1. Sc2Ni2Zn in No. 71, (010) plane strained biaxially by -1.5%: r²SCAN unit-cell edge length a 4.018 Å, lattice constant b 5.218 Å, length of lattice vector c 7.361 Å, theoretical density 5.869 g/cm³, mean nearest-neighbour (NN) spacing 2.477 Å, minimum distance from Zn to its nearest neighbors 2.466 Å
2. Zn2Co2CuO5 in No. 38: PET-OMat-S (machine-learned potential) V/N 10.8 Å³ per atom
3. LiAlO2 (lithium aluminium oxide) in No. 194: WC calculated direct gap E_g,dir 3.984 eV
4. La6SbBi5 in No. 12, +1.5% uniaxial deformation along [100]: PBEsol calculated band gap E_g 0.00 eV
5. InB5P3Sb3 in No. 156: r2SCAN-L ΔE_f 0.08 eV atom⁻¹
6. Cr6AlSi in No. 123: r²SCAN (remark: doubtful) V/N 12.7 Å³ per atom
7. ScZrBi in No. 129: r²SCAN V/N 24.4 Å³ per atom
8. ordered PdGe0.5Si0.5 in No. 26: MACE-MPA-0 (machine-learned potential) ΔE_f -0.49 eV atom⁻¹
9. ZnMoO4 (zinc molybdenum oxide) in No. 63: WC (remark: doubtful: it includes the strain energy of another functional's geometry) ΔE_f -1.96 eV atom⁻¹; vs measured: ZnMoO4 (P-1): formation enthalpy = -1139.7 kJ/mol
10. Ge7Si4C3 in No. 160: PET-OMat-S (machine-learned potential) V/N 17.5 Å³ per atom
11. ordered Rb1.5Na0.5AuSb in No. 6, same cell size and shape as K3NaAu2Sb2: PBEsol conduction-band effective mass 0.31 mₑ
12. ordered Fr2MgSe1.5S0.5 in No. 8: PBEsol conduction-band effective mass 0.21 mₑ
13. Mg3TeSe2 in No. 71, (010) plane strained biaxially by +1%: HSE06 distance from Se to its farthest first-shell neighbor 2.833 Å, out-of-plane strain normal to (010) -0.590 %
14. Cr3Ge in No. 225: WC (remark: doubtful) V/N 12.1 Å³ per atom
15. MgRuIn in No. 38: HSE06 V/N 16.9 Å³ per atom
16. Ti4AlGeC2 in No. 187: rVV10 ΔE_f -0.74 eV atom⁻¹